Cs2ZnF5 [P4/mmm] / MS-B86bl / E_f -2.16 eV atom⁻¹
Cd4S2SeTe [Amm2] / Stillinger-Weber (force field) / lowest Γ-point phonon frequency excluding acoustic modes (imaginary reported as negative) 69.47 cm⁻¹
Ba2CdBiAs [Cmc21] / MACE-MPA-0 (machine-learned potential) / Hill-averaged shear modulus G_H 14.53 GPa / polycrystalline Young's modulus (Hill) 36.87 GPa / highest phonon frequency at q = 0 for the cell used in the calculation 141.4 cm⁻¹ / energy of mixing ΔE_mix (reference states: Ba2CdBi2 and Ba2CdAs2, both in space group Cmc21) -4.537 meV/atom / Poisson's ratio from the Hill-averaged bulk and shear moduli 0.269 / isotropic aggregate V_P 2.768 km s⁻¹
ScTaP2 [R-3m] / r2SCAN (remark: without LO-TO splitting) / maximum zone-center phonon frequency (no LO-TO splitting) 381 cm⁻¹
TiO2-II, +3.6% shear strain between [001] and [100] / r2SCAN / energy relative to the unstrained structure 5.433 meV/atom / τ 4.723 GPa
BaNi2Sn2O7 [I4/mmm] / r2SCAN+rVV10 (remark: not the ground state) / calculated energy band gap 1.00 eV
PdAl4Si [R-3m] / rMS-RPBEl (remark: doubtful: it includes the strain energy of another functional's geometry) / E_f -0.29 eV atom⁻¹
Sc2In2AlN5 [R3m] / r2SCAN / E_f -1.04 eV atom⁻¹
Ba5Se4Te [Immm] / r2SCAN / E_f -2.32 eV atom⁻¹
Ga3AlSb4 [Pm] / r2SCAN / theoretical density 5.178 g/cm³ / mean nearest-neighbor separation 2.655 Å / cell length a 7.141 Å / lattice parameter b 4.332 Å / c 7.497 Å / conventional unit-cell parameter β 90.01 °
VGeO4 [I-4], -2% uniaxial strain along [001] / HISS / mean atomic volume 18.5 Å³ per atom
Y6AgAu3In2 [I4mm] / r2SCAN / theoretical density 8.310 g/cm³ / mean nearest-neighbor separation 3.105 Å / cell length a 5.121 Å / c 22.28 Å / average distance d_avg from Ag to the 8 nearest atoms 3.125 Å / average distance d_avg from Au to the 8 nearest atoms 3.114 Å
CdHg2ZnTe4 [R3m] / PET-OMAD-S (machine-learned potential) / second-order elastic constant C44 11.69 GPa / Poisson's ratio from the Hill-averaged bulk and shear moduli 0.354 / isotropic aggregate V_P 2.956 km s⁻¹ / polycrystalline shear wave velocity 1.405 km s⁻¹ / elastic-constant Debye temperature T_D 146.9 K
W6AlGa2C3 [Cm] / HSE06 / electronic density of states near the Fermi level (within about 0.4 eV) 0.483 states/eV per atom / highest phonon frequency at q = 0 for the cell used in the calculation 735.9 cm⁻¹
MoPt2Ni [P4/mmm] / MACE-MPA-0 (machine-learned potential) / mean atomic volume 14.6 Å³ per atom
zinc blende AlN, at 1.5 GPa / HSE06 / calculated energy band gap 4.64 eV [experimental value: AlN (zincblende, F-43m) at ambient pressure: band gap = 5.34 eV]
LiNa2CuO2 [I4/mmm] / AM05 / second-order elastic constant C33 237.0 GPa / second-order elastic constant C44 15.87 GPa / Poisson's ratio from the Hill-averaged bulk and shear moduli 0.256 / isotropic aggregate V_P 5.591 km s⁻¹ / polycrystalline shear wave velocity 3.201 km s⁻¹ / elastic-constant Debye temperature T_D 437.4 K
MgPb2SSe2 [P-3m1] / MS2 / conduction-band effective mass 0.27 m₀
Co5Pt [Cmmm] / r2SCAN / E_f -0.07 eV atom⁻¹
Ti6Ru2CoNiCu2 [I4mm] / AM05 (remark: doubtful: it includes the strain energy of another functional's geometry) / E_f -0.37 eV atom⁻¹
Y2SiMoO8 [I-4], +1.2% biaxial strain in the (001) plane / TASK / calculated energy band gap 2.82 eV
ZnPb3S2Se2 [Pmm2] / r2SCAN / E_f -0.60 eV atom⁻¹
KInTe2 [I-4m2] / HSE06 / calculated E_g^dir 1.577 eV
K3SbS3 [R3m] / PBEsol / E_f -0.94 eV atom⁻¹
NbAu3 [Pmmn] / r2SCAN / elastic-constant Debye temperature T_D 247.7 K
V2Co [I4/mcm] / r2SCAN-L / electronic density of states near the Fermi level (within about 0.2 eV) 1.150 states/eV per atom
Be2SnGeP4 [I-4], -0.5% biaxial strain in the (001) plane / HSE06 / (001) out-of-plane strain 0.361 %
thortveitite (Sc2Si2O7), at 6 GPa / DD-RSH-CAM / calculated E_g^dir 8.839 eV
Ti2V3C4 [C2/m] / PBEsol / elastic-constant Debye temperature T_D 833.2 K
Sc4P3S [Pm-3m] / r2SCAN / electronic density of states near the Fermi level (within about 0.4 eV) 0.223 states/eV per atom / Hill-averaged shear modulus G_H 73.61 GPa / polycrystalline Young's modulus (Hill) 179.0 GPa / highest phonon frequency at q = 0 for the cell used in the calculation 332.5 cm⁻¹ / energy of mixing ΔE_mix (reference states: ScS and ScP, both in space group Fm-3m) -57.02 meV/atom / Poisson's ratio from the Hill-averaged bulk and shear moduli 0.216
CdY4Zn2Al [R-3m] / r2SCAN+D3(BJ) / mean atomic volume 23.4 Å³ per atom
VAsO5 [P4/nmm] / GW (G0W0 from HSE06) / calculated energy band gap 4.28 eV